Simulation summary

formula	symmetry	case	theory	remark	electron effective mass [m0]
monoclinic Ga3Al3As2Sb4	Cm	under biaxial strain of -1.6% in the (100) plane	MS2	-	0.14
PbO	-	sheet	PBEsol	-	0.37
tetragonal Na5Sr2As3	I4/mmm	-	PBE	doubtful: the gap is so narrow that the bands may be inverted	0.09
hexagonal In2GaAlO6	P-6m2	under biaxial strain of +1% in the (11-20) plane	rSCAN	-	0.26
AsAl2BN4	Cm	-	SCAN	-	1.13
Sr4Al2TaNbO12	I4/mmm	-	LDA	doubtful	0.40
orthorhombic Ca2MgZnN2I2	Cmm2	-	PBEsol+D3	-	0.27
tetragonal SrPbHf2O6	I-42m	-	WC	doubtful	0.45
monoclinic In2AlGaMg2O8	Pm	-	PBE	-	0.27
Ba2HfPbO6	P4/mmm	-	PW91	doubtful	0.27
orthorhombic KLiH2O2	Amm2	pressurized to 6 GPa	PBE	-	0.58
InAlSb2	P-4m2	-1% uniaxial strain along [100]	PBEsol	-	0.04
trigonal CSiO4	P-3m1	-	PBE+U	doubtful	0.44
rhombohedral MgHgS2	R3m	-	vdW-DF-cx	-	0.11
chalcopyrite CdSiAs2	I-42d	-	PBEsol	-	0.05
tetragonal SnSi4Ge5	I-4	-	LDA	doubtful	0.26
hexagonal W3MoS8	P-6m2	-	rev-vdW-DF2	doubtful	0.60
rhombohedral ReAg2Cl6	R-3	-	rSCAN	not the ground state; doubtful	1.35
monoclinic MgSc6HfO12	C2	under biaxial strain of -0.5% in the (001) plane	PBE	-	0.78
ZnCl2	-	sheet	PBEsol	-	0.43
cubic Rb4SeS4	P-43m	-	revTPSS	-	1.79
NaLi3C2O6	C2/m	at 12 GPa	GLLB-SC	-	2.07
cubic Ba2PSbO6	Fm-3m	-	r2SCAN	-	0.39
rhombohedral LuGaO3	R3c	-	PBE	-	0.35
GaAlN2	P3m1	+2.4% biaxial strain in the (0001) plane, other dimensions held	LDA	-	0.24
trigonal GeBi3SbTe7	P3m1	-	r²SCAN+rVV10	-	0.16
hexagonal Li3Sb	P63/mmc	-	PBEsol	-	0.28
tetragonal Pb5STe4	I4/mmm	-	PBEsol	doubtful: the gap is so narrow that the bands may be inverted	0.16
triclinic CaGe2O5	-	uniaxial ε_[010] = +3%, ε_⊥ = 0	revPBE+D3(BJ)	-	0.33
trigonal GeSi15	P3m1	+1.2% [0001]/[11-20] shear strain	GFN1-xTB (tight binding)	doubtful: the gap is so narrow that the bands may be inverted	0.32
anti-CdCl2-type Cs2O	-	under biaxial strain of -2.4% in the (0001) plane	MS2	-	0.41
Ba2Al4AsP3	P21	-	PBE+D4	-	0.49